DFT results

Formula; Symmetry; Method; Result
C₈H₂₈AgBiBr₈N₄; P1̄; r²SCAN+rVV10; "distance between the nearest nitrogen and hydrogen atoms 1.02 Å; distance between the nearest carbon and hydrogen atoms 1.09 Å; distance between the nearest hydrogen and bromine atoms 2.28 Å; distance between the nearest silver and bromine atoms 2.64 Å; distance between the nearest bismuth and bromine atoms 2.85 Å"
Ti6WZn5; Cmmm; DFT (r2SCAN); "average net Bader charge per Ti atom 1.16 e; average net Bader charge per W atom -1.73 e; average net Bader charge per Zn atom -1.05 e"
Ta3AuN; Cmcm; DFT (r2SCAN); "absorption cross section per unit volume of a small sphere in water from 400 to 700 nm 12 μm²/μm³; absorption cross section per unit volume of a small sphere in water from 700 to 1350 nm 4.3 μm²/μm³"
Sc4Mg3Co2; P2/m; DFT (r2SCAN); "average net Bader charge per Sc atom 1.20 e; average net Bader charge per Mg atom 0.12 e; average net Bader charge per Co atom -2.56 e"
Nb₃Se₅Cl₇; P2₁/m; r²SCAN+rVV10; "Nb 4d electron count per atom (filled states) 3.8; Se 4p electron count per atom (filled states) 4.0; Se 4p-band center vs. VBM (occupied states) -3.18 eV; Cl 3p electron count per atom (filled states) 5.4; Cl 3p-band center vs. VBM (occupied states) -3.73 eV"
C₁₀H₈N₁₄Zn; P1̄; r²SCAN+rVV10; "average Bader volume of Zn 9.2 Å³; average Bader volume of C 10.6 Å³; average Bader volume of N 13.6 Å³; average Bader volume of H 5.7 Å³"
Zn₄Ga₄Sn; C2/m; DFT (r2SCAN); Fermi-level DOS including spin-orbit effects 0.31 per eV per atom
NaLi2BO3; P21/c; r²SCAN shifted to the HSE06 gap; "direct absorption edge (α = 1 μm⁻¹) 6.73 eV; computed onset energy in excess of the band gap Eg 0.83 eV; direct absorption edge (α = 10 μm⁻¹) 7.79 eV; optical absorption coefficient for vertical transitions at a wavelength of 589 nm 0.00 per μm; ideal solar conversion efficiency of a 0.5 micron thick PV cell without phonon-assisted absorption 0.0 %"